DFT results

| compound | space group | case | functional | remark | result |
|---|---|---|---|---|---|
| Ga-P bond breaking by HF(aq) in GaP modeled as a Ga(OH)₂(H₂O)-PH₂ cluster | - | 1 M etchant, +3 explicit H2O, direct reaction, no adduct formed | ωB97M-V/SMD//B3LYP-D4 | this method missed its lab check; the metal has fewer neighbors than in many solids, so may react far more easily than its film; the metal may hold too few waters; ωB97M-V's barriers on metals are below measured ones | gas-phase electronic contribution to the activation free energy at 25 °C 127.9 kJ/mol; solvation part of ΔG_act (continuum model, T = 25 °C) -36.9 kJ/mol; contribution of the zero-point energy change to the free energy of activation at 25 °C -16.0 kJ/mol; thermal enthalpy component of the free energy barrier at 25 °C -0.2 kJ/mol; -TΔS term in the Gibbs free energy barrier at 25 °C 0.6 kJ/mol |
| diamond cubic Si | No. 227 | pair made of a platinum substitutional and a tellurium substitutional, μ_tot(q = +2) = 0 μB, μ_tot(q = +1) = 1 μB | HSE06 + one-dimensional multiphonon theory | such values missed their lab check badly, and real capture can be far faster | direct multiphonon-emission cross section for valence-band hole capture at room temperature, q = +1 3.3e-16 cm²; direct multiphonon-emission cross section for valence-band hole capture at 150 K, q = +1 9.3e-17 cm²; direct multiphonon-emission cross section for valence-band hole capture at 450 K, q = +1 5.3e-16 cm²; hole capture coefficient C_p at room temperature by direct multiphonon capture, initial charge state +1 5.2e-09 cm³/s; apparent activation energy E_σ for hole capture at charge +1, from the cross-section near 300 K 0.04 eV |
| antimony solute at the Σ9 (114)[11̄0] coincidence-site-lattice symmetric tilt boundary in bcc molybdenum | - | solute coverage of one atom per 0.84 nm² | r2SCAN meta-GGA | only its sign was checked against measurements | change in ideal work of separation per segregant atom, Rice-Wang thermodynamic model, segregant at its most favourable site on either fracture surface (negative if embrittling) -2.50 eV; solute-induced change in work of separation, with the solute at its most stable site on either fracture surface -0.48 J/m² |
| monoclinic HfO2 | P21/c | S on O's site next to interstitial H, on the O site with 3 Hf neighbours at a mean 2.08 Å, net spin 0 μB at charge +3 and 1 μB at charge +2 | HSE06 hybrid DFT | it has rearranged away from the named sites; one charge is never the lowest (negative U) | (3+/2+) defect level above the top of the valence band 2.33 eV; (3+/2+) defect level below the bottom of the conduction band 3.39 eV |
| gas-phase ion-pair formation e⁻ + SePhCl → SePh⁺ + Cl⁻ + e⁻ | - | - | B2GP-PLYP-D3(BJ)//ωB97X-D3(BJ) | not checked against measurements | minimum energy thermochemically required for the reaction at 0 K 7.16 eV |
| InF₃(011̄2) surface | - | ligand transfer F* + BBr3 → Br* + BFBr2, which hands Br to a top In atom (originally bonded to 6 F), in-plane supercell area: 1.17 nm2 | rev-vdW-DF2//r²SCAN+rVV10 | not checked against measurements; includes a rearrangement after desorption | energy to desorb the gaseous product -0.03 eV |
| α-cristobalite SiO2(101) with 4.9 single silanols per nm² | - | band of the Si-O stretch of OH bonded to Si (mixed with the bend of OH bonded to Si; motion of the slab's own bonds; the higher in wavenumber of 2 such; one mode per cell) at the reacting site after the step O-HfCl2(OH)* + H2O → O-HfCl(OH)2* + HCl (earlier: HfCl4 binds at O-H and loses Cl as HCl, then H2O replaces the grafted group's Cl with OH, releasing HCl), 1.6 nm² cell | rev-vdW-DF2 | not checked against measurements; the product may have lower forms | I_IR per cell (E ⊥ surface) 2.1 km/mol |
| 4H-SiC(0001̄):H (1 ML H on the top C layer) after substitution of 6.1 H nm⁻² by F | - | removal of one surface atom as SiF4(g), in-plane supercell area: 0.98 nm2 | rev-vdW-DF2//r²SCAN+rVV10 | not checked against measurements; a rebuilt layer, which a real surface needn't reach; an upper bound; on the hexagonally stacked one of this polytype's two terraces | lowest-energy removal cost among the sites examined, any ligands taken off the surface 8.61 eV |
| transition state of the gas-phase abstraction Ti(CH3)2Cp2 + NH2 → Ti(CH2)(CH3)Cp2 + NH3 | - | via the spin-doublet route | ωB97X-D3(BJ) | - | magnitude of ν_imag 1693 cm^-1; length of the additional C-N bond between the two reactants 2.59 Å; Mayer bond order of the extra carbon–nitrogen bond connecting the two reactant fragments 0.12; Hirshfeld group charge Q of the atoms originating from the first reactant 0.07 e; excess of spin-up over spin-down electrons on the first reactant's atoms 0.46 |
| amorphous InGaZnO4 (cooled at 3 K/ps) | - | O atom (bonded to 3 In and 1 Zn; 2.58 Å from the defect) at an O vacancy with one H 4.4 Å away (charge +1; as H on metal; the missing O was bonded to 2 Ga and 1 Zn; the metals nearest to the vacant site are Ga at 1.8 Å, Ga at 2.0 Å, Zn at 2.7 Å, Zn at 2.9 Å and Zn at 3.2 Å) | r2SCAN meta-GGA | such values missed their lab check; a learned potential made the glass | ¹⁷O C_Q 1.82 MHz; electric-field-gradient (EFG) asymmetry η 0.84 |
| TiO2 | P42/mnm | rutile-type structure, in shear on (110) along [001], other stresses relaxed | GGA-PBEsol | past the first instability in r2SCAN | true (Cauchy) shear stress when sheared by 24.5% 21.5 GPa; true (Cauchy) shear stress when sheared by 26.2% 20.9 GPa; true (Cauchy) shear stress when sheared by 28% 19.9 GPa |
| hydrogen-passivated (2×1) reconstruction of the germanium (001) surface, outside the reaction site | - | reaction C3H7* → H* + C3H6(g) (β-hydride elimination; the group's β H atom goes to the Ge atom that bore the alkyl) at the two atoms of one dimer (Ge-C3H7 and Ge-H), 2.56 nm² simulation cell | RPBE//r²SCAN+rVV10 | not checked against measurements | ΔE to the non-interacting products (reaction energy) 0.83 eV; E_rxn, adsorbed final state, no desorption 1.11 eV; desorption energy of the volatile product -0.28 eV |
| m-ZrO₂ | - | vanadium substitutional on zirconium, charge +2, spin 1/2, about C1 symmetry, nucleus: O with 3 Zr at 2.05 to 2.16 Å, 2.61 Å from the atom with the most spin | HSE06 hybrid DFT | a lower, rearranged state exists | spin-up minus spin-down p occupation in the atom's PAW sphere 0.071 electrons |
| wurtzite AlN | No. 186 | pair made of a calcium substitutional on aluminum and a calcium substitutional on aluminum, charge +1, spin 3/2, about C1 symmetry, nucleus: Al with 4 N at 1.85 to 1.90 Å, 3.54 Å from the atom with the most spin | PBEsol on HSE06 geometries | the ground state is unsure; the isotropic part lacks core polarization | ²⁷Al Fermi contact coupling A_iso -7.23 MHz; ²⁷Al anisotropic hyperfine constant b (A∥ = a + 2b) 0.20 MHz |
| transition state of the gas-phase protolysis MoH2Cp2 + (CH3)3CNH2 → MoH((CH3)3CNH)Cp2 + H2 | - | on the S = 0 spin surface | ωB97X-D3(BJ) | - | magnitude of ν_imag 519 cm^-1; Hirshfeld group charge Q of the atoms originating from the first reactant -0.13 e |
| In-Zn-O in the amorphous phase (In:Zn at. ratio 5:1) | - | In atom (bonded to 5 O and 1 H; to 5 O without the defect; 1.88 Å from the defect) at interstitial H (charge -1; as H on metal; nearest metals In at 1.9 Å, In at 1.9 Å, In at 3.1 Å, In at 3.3 Å and Zn at 3.4 Å) | r2SCAN meta-GGA | such values missed their lab check, which had only other elements; a learned potential made the glass; usually not the lowest form at this charge | ¹¹⁵In quadrupole coupling C_Q (eQV_zz/h) -197 MHz; electric-field-gradient (EFG) asymmetry η 0.33 |